DFT results

Q: What does optB88-vdW//rev-vdW-DF2 give for Mo(NH3)F4 on β-Mo2N(001) with both Mo and N atoms in the terminating layer (remark: the same calculation in rev-vdW-DF2 missed its lab check)?
A: The formation energy (against Mo(s), HF(g), NH3(g) and H2(g)) is -6.64 eV.

Task: estimate the rev-vdW-DF2 result for Rh(CH2CCH2) adsorbed on Si-terminated MnP-type RhSi(011) (axes b < a < c) (remark: this method missed its lab check).
Answer: formation energy (against Rh(s), CH4(g) and H2(g)) 3.05 eV

Task: estimate the r²SCAN result for amorphous indium gallium zinc oxide (In:Ga:Zn = 2:3:1 in atomic ratio) with interstitial oxygen (Fermi level at the CBM, chemical potential set by ½O2, site forming a peroxide-type O–O dimer in the 0 charge state, with In neighbors at 2.16 and 2.26 Å from one atom and 2.16 and 2.24 Å from the other) (remark: a learned potential made the glass; not checked against measurements, and a related check on crystals missed; one site in one model).
Answer: formation energy (charge 0) 0.90 eV and formation energy (charge -2) -1.51 eV

Q: What does RPBE//rev-vdW-DF2 give for adsorbed BO on Al/Ir-terminated IrAl(110) (remark: the same calculation in rev-vdW-DF2 missed its lab check)?
A: The formation energy (against BH3(g), H2O(g) and H2(g)) is -1.83 eV.

Q: What does r2SCAN+rVV10//rev-vdW-DF2 give for surface-bound CH3C(CH2)(CH3)N on silicon-terminated tetragonal MoSi2(112) (remark: the same calculation in rev-vdW-DF2 missed its lab check; the surface itself rearranges)?
A: The formation energy (against CH4(g), NH3(g) and H2(g)) is 2.16 eV.

Task: estimate the r²SCAN result for an interstitial O2 molecule in amorphous InGaZnO4 of low density (4.75 g/cm³) (at a site beside a void where it rests at charge 0 as a triplet O2 molecule, with O bonded to no metal, and O bonded to Zn at 2.45 Å, Fermi level at the conduction band minimum, against O2 gas) (remark: a learned potential made the glass; not checked against measurements, and a related check on crystals missed; without dispersion; one site in one model; in a larger cell the conduction band may take its electrons; includes a lasting rearrangement of the glass).
Answer: formation energy (charge -2) -0.50 eV

Q: What does rev-vdW-DF2 give for CH2/ScSi(010) (Sc/Si-terminated, axis convention c < a < b) (remark: this method missed its lab check; the program warned about an electronic state)?
A: The formation energy (against CH4(g) and H2(g)) is 1.13 eV.

Task: estimate the RPBE//rev-vdW-DF2 result for the C(CH2CH3)CH2CH2CHCH ring adsorbed on Mo(110) (remark: the same calculation in rev-vdW-DF2 missed its lab check).
Answer: formation energy (against CH4(g) and H2(g)) 7.08 eV

Q: What does RPBE//rev-vdW-DF2 give for CC(O)CHC(CF2)O on Cu(111) (remark: the same calculation in rev-vdW-DF2 missed its lab check)?
A: The formation energy (against CH4(g), H2O(g), HF(g) and H2(g)) is 12.97 eV.

Task: estimate the r2SCAN+rVV10//rev-vdW-DF2 result for TaI2 on Si-terminated TaSi2(10-12) (remark: the same calculation in rev-vdW-DF2 missed its lab check; the surface itself rearranges).
Answer: formation energy (against Ta(s), HI(g) and H2(g)) -3.52 eV

Q: What does r2SCAN+rVV10//rev-vdW-DF2 give for atomic N adsorbed on Si-terminated ZrSi2(021) (axes c < a < b) (remark: the same calculation in rev-vdW-DF2 missed its lab check)?
A: The formation energy (against NH3(g) and H2(g)) is -0.27 eV.

Q: What does optB88-vdW//rev-vdW-DF2 give for Cp adsorbed on Si-terminated CoSi2(111) (remark: the same calculation in rev-vdW-DF2 missed its lab check)?
A: The formation energy (against CH4(g) and H2(g)) is 5.47 eV.

Task: estimate the HISS result for SiO2/Si(001) interface with a nearby oxygen vacancy (3.1 Å into the amorphous SiO2 from interface 2, site bonded to 2 Si, E_F at the VBM of Si, vs. O2 molecules) (remark: one site in one model; not checked against measurements).
Answer: formation energy (charge 0) 5.93 eV

Task: estimate the optB88-vdW//rev-vdW-DF2 result for SiCl2N(CH3)2 adsorbed on Ni/Si-terminated NiSi(111) (remark: the same calculation in rev-vdW-DF2 missed its lab check).
Answer: formation energy (against CH4(g), NH3(g), SiH4(g), HCl(g) and H2(g)) -2.12 eV

Q: What does r²SCAN give for the N2 interstitial in amorphous Ga-Zn oxide with a cation ratio of Ga:Zn = 5:1 (next to a void, where at charge 0 it settles as molecular N2, both N atoms lacking metal bonds, Fermi level at the bottom of the conduction band, N2 gas as the reference state) (remark: a learned potential made the glass; not checked against measurements; without dispersion; one site in one model)?
A: The formation energy (charge 0) is 0.54 eV.

Q: What does HSE06 give for one H substituting for O in amorphous In-Ga-Zn oxide (In:Ga:Zn = 2:1:3) (averaged over sites, Fermi level at E_C, chemical potentials from ½O2 and ½H2) (remark: a learned potential made the glass; not checked against measurements)?
A: The formation energy (charge +1) is 2.87 eV.